Computed values

We ran r2SCAN+rVV10 on trigonal Se (P3121) and found that its rms displacement at 298 K (Se, c) is 0.112 Å and its rms displacement at 298 K (Se, perpendicular to c) is 0.156 Å.
We ran r2SCAN meta-GGA on HgCu2GeSe2S2 (Fmm2) and found that its rms displacement at 298 K (Ge, a) is 0.095 Å, its rms displacement at 298 K (Ge, b) is 0.092 Å, its rms displacement at 298 K (Ge, c) is 0.091 Å, its rms displacement at 298 K (Se, a) is 0.111 Å, its rms displacement at 298 K (Se, b) is 0.100 Å and its rms displacement at 298 K (Se, c) is 0.102 Å.
When SrGeS2 (Pmc21) is calculated with r2SCAN meta-GGA, the rms displacement at 298 K (Sr, a) is 0.091 Å, the rms displacement at 298 K (Sr, b) is 0.094 Å, the rms displacement at 298 K (Sr, c) is 0.113 Å, the rms displacement at 298 K (Ge, a) is 0.112 Å, the rms displacement at 298 K (Ge, b) is 0.115 Å and the rms displacement at 298 K (Ge, c) is 0.091 Å.
We ran r2SCAN+U on Mg2InMoO6 (P1) and found that its rms displacement at 298 K (Mg, a) is 0.071 Å, its rms displacement at 298 K (Mg, b) is 0.072 Å, its rms displacement at 298 K (Mg, c) is 0.076 Å, its rms displacement at 298 K (In, a) is 0.062 Å, its rms displacement at 298 K (In, b) is 0.064 Å and its rms displacement at 298 K (In, c) is 0.068 Å.
We ran r2SCAN+rVV10 on GaZnAgTe3 (Cm) and found that its rms displacement at 298 K (Ag, a) is 0.159 Å, its rms displacement at 298 K (Ag, b) is 0.176 Å, its rms displacement at 298 K (Ag, c) is 0.161 Å, its rms displacement at 298 K (Zn, a) is 0.137 Å, its rms displacement at 298 K (Zn, b) is 0.137 Å and its rms displacement at 298 K (Zn, c) is 0.137 Å.
When In2TeS2 (I41md) is calculated with r2SCAN+rVV10, the rms displacement at 298 K (In, c) is 0.135 Å, the rms displacement at 298 K (In, perpendicular to c) is 0.143 Å, the rms displacement at 298 K (Te, c) is 0.141 Å, the rms displacement at 298 K (Te, perpendicular to c) is 0.187 Å, the rms displacement at 298 K (S, c) is 0.130 Å and the rms displacement at 298 K (S, perpendicular to c) is 0.137 Å.
We ran r2SCAN meta-GGA on Ag2SrF8 (I422) and found that its rms displacement at 298 K (Ag, c) is 0.144 Å, its rms displacement at 298 K (Ag, perpendicular to c) is 0.112 Å, its rms displacement at 298 K (Sr, c) is 0.106 Å, its rms displacement at 298 K (Sr, perpendicular to c) is 0.126 Å, its rms displacement at 298 K (F, c) is 0.196 Å and its rms displacement at 298 K (F, perpendicular to c) is 0.164 Å.
When AlBiSr2Se5 (Cmc21) is calculated with r2SCAN+rVV10, the rms displacement at 298 K (Sr, a) is 0.094 Å, the rms displacement at 298 K (Sr, b) is 0.130 Å, the rms displacement at 298 K (Sr, c) is 0.118 Å, the rms displacement at 298 K (Bi, a) is 0.093 Å, the rms displacement at 298 K (Bi, b) is 0.105 Å and the rms displacement at 298 K (Bi, c) is 0.111 Å.
When CaMo3B4O12 (C2) is calculated with r2SCAN+U, the rms displacement at 298 K (B, a) is 0.075 Å, the rms displacement at 298 K (B, b) is 0.068 Å, the rms displacement at 298 K (B, c) is 0.070 Å, the rms displacement at 298 K (O, a) is 0.090 Å, the rms displacement at 298 K (O, b) is 0.081 Å and the rms displacement at 298 K (O, c) is 0.086 Å.
We ran r2SCAN meta-GGA on HfMnSr2S5 (Cmc21) and found that its rms displacement at 298 K (Sr, a) is 0.089 Å, its rms displacement at 298 K (Sr, b) is 0.113 Å, its rms displacement at 298 K (Sr, c) is 0.132 Å, its rms displacement at 298 K (Mn, a) is 0.106 Å, its rms displacement at 298 K (Mn, b) is 0.127 Å and its rms displacement at 298 K (Mn, c) is 0.110 Å.
When ZnK2Ge2O6 (C2221) is calculated with r2SCAN meta-GGA, the rms displacement at 298 K (K, a) is 0.146 Å, the rms displacement at 298 K (K, b) is 0.163 Å, the rms displacement at 298 K (K, c) is 0.153 Å, the rms displacement at 298 K (Zn, a) is 0.107 Å, the rms displacement at 298 K (Zn, b) is 0.090 Å and the rms displacement at 298 K (Zn, c) is 0.096 Å.
When WNbBa2N5 (Cmc21) is calculated with r2SCAN meta-GGA, the rms displacement at 298 K (Ba, a) is 0.075 Å, the rms displacement at 298 K (Ba, b) is 0.097 Å, the rms displacement at 298 K (Ba, c) is 0.098 Å, the rms displacement at 298 K (Nb, a) is 0.074 Å, the rms displacement at 298 K (Nb, b) is 0.071 Å and the rms displacement at 298 K (Nb, c) is 0.079 Å.
We ran r2SCAN meta-GGA on Zr(PO4)F (C2/c) and found that its rms displacement at 298 K (O, a) is 0.105 Å, its rms displacement at 298 K (O, b) is 0.102 Å, its rms displacement at 298 K (O, c) is 0.106 Å, its rms displacement at 298 K (F, a) is 0.125 Å, its rms displacement at 298 K (F, b) is 0.115 Å and its rms displacement at 298 K (F, c) is 0.124 Å.
We ran r2SCAN+rVV10 on InGa2As3 (Cc) and found that its rms displacement at 298 K (As, a) is 0.090 Å, its rms displacement at 298 K (As, b) is 0.089 Å and its rms displacement at 298 K (As, c) is 0.090 Å.
When Cu2SrSiS4 (I-42m) is calculated with r2SCAN meta-GGA, the rms displacement at 298 K (S, c) is 0.114 Å and the rms displacement at 298 K (S, perpendicular to c) is 0.096 Å.
We ran r2SCAN meta-GGA on AlAgSeS (Cc) and found that its rms displacement at 298 K (Se, a) is 0.110 Å, its rms displacement at 298 K (Se, b) is 0.110 Å, its rms displacement at 298 K (Se, c) is 0.131 Å, its rms displacement at 298 K (S, a) is 0.111 Å, its rms displacement at 298 K (S, b) is 0.111 Å and its rms displacement at 298 K (S, c) is 0.102 Å.
We ran r2SCAN+rVV10 on GeAsS (Pnna) and found that its rms displacement at 298 K (Ge, a) is 0.093 Å, its rms displacement at 298 K (Ge, b) is 0.093 Å, its rms displacement at 298 K (Ge, c) is 0.131 Å, its rms displacement at 298 K (As, a) is 0.102 Å, its rms displacement at 298 K (As, b) is 0.103 Å and its rms displacement at 298 K (As, c) is 0.121 Å.
We ran r2SCAN+rVV10 on ZnCu2GeTe3S (Cm) and found that its rms displacement at 298 K (Cu, a) is 0.125 Å, its rms displacement at 298 K (Cu, b) is 0.123 Å, its rms displacement at 298 K (Cu, c) is 0.125 Å, its rms displacement at 298 K (Zn, a) is 0.119 Å, its rms displacement at 298 K (Zn, b) is 0.116 Å and its rms displacement at 298 K (Zn, c) is 0.120 Å.
When NaZn(CO3)(OH) (Pc) is calculated with r2SCAN meta-GGA, the rms displacement at 298 K (O, a) is 0.137 Å, the rms displacement at 298 K (O, b) is 0.111 Å and the rms displacement at 298 K (O, c) is 0.108 Å.
We ran r2SCAN+rVV10 on AsP3 (Pm) and found that its rms displacement at 298 K (As, a) is 0.090 Å, its rms displacement at 298 K (As, b) is 0.075 Å, its rms displacement at 298 K (As, c) is 0.094 Å, its rms displacement at 298 K (P, a) is 0.093 Å, its rms displacement at 298 K (P, b) is 0.079 Å and its rms displacement at 298 K (P, c) is 0.107 Å.
When MnBi2CaO6 (R3) is calculated with r2SCAN+U, the rms displacement at 298 K (O, c) is 0.096 Å and the rms displacement at 298 K (O, perpendicular to c) is 0.098 Å.
We ran r2SCAN meta-GGA on InFeCu2Se4 (I-42m) and found that its rms displacement at 298 K (Cu, c) is 0.138 Å, its rms displacement at 298 K (Cu, perpendicular to c) is 0.130 Å, its rms displacement at 298 K (Fe, c) is 0.106 Å, its rms displacement at 298 K (Fe, perpendicular to c) is 0.106 Å, its rms displacement at 298 K (In, c) is 0.115 Å and its rms displacement at 298 K (In, perpendicular to c) is 0.113 Å.
When KBPO4F (Cc) is calculated with r2SCAN meta-GGA, the rms displacement at 298 K (P, a) is 0.076 Å, the rms displacement at 298 K (P, b) is 0.072 Å, the rms displacement at 298 K (P, c) is 0.099 Å, the rms displacement at 298 K (O, a) is 0.098 Å, the rms displacement at 298 K (O, b) is 0.095 Å and the rms displacement at 298 K (O, c) is 0.121 Å.
When AsTeCl (P3m1) is calculated with r2SCAN+rVV10, the rms displacement at 298 K (As, c) is 0.130 Å, the rms displacement at 298 K (As, perpendicular to c) is 0.105 Å, the rms displacement at 298 K (Te, c) is 0.114 Å, the rms displacement at 298 K (Te, perpendicular to c) is 0.100 Å, the rms displacement at 298 K (Cl, c) is 0.124 Å and the rms displacement at 298 K (Cl, perpendicular to c) is 0.148 Å.